Computed values

* tetragonal rutile SnO₂, Nb_Sn–V_Sn, charge -2, spin 1/2, about C1 symmetry, nucleus: Nb with 6 O at 1.80 to 2.17 Å, part of the defect, 5.02 Å from the atom with the most spin: DD-PBE0 on HSE06 geometries (remark: not checked against measurements) nuclear quadrupole coupling constant for niobium-93 60.8 MHz